Pb4MgSe5 (I4); r2SCAN meta-GGA; direction-averaged hole mass m_h (harmonic mean) 0.256 m_0
GaB₄P₅ (No. 160), neutral lithium interstitial, 30-atom supercell, elemental reference states; optB86b-vdW (remark: doubtful: it includes the strain energy of another functional's geometry); defect formation enthalpy ΔH_f 1.16 eV
Ba₂H₂Br₃Cl (No. 6); DFT (PBEsol); polycrystalline longitudinal elastic wave velocity v_l 3.181 km/s; v_t (polycrystal) 1.561 km/s; elastic Debye temperature θ_D 174.6 K
Sn₃CuO₄ (tin copper oxide), two-dimensional (2D) nanosheet; HISS; electronic density of states near the Fermi level (within about 0.4 eV) 0.082 states/eV per atom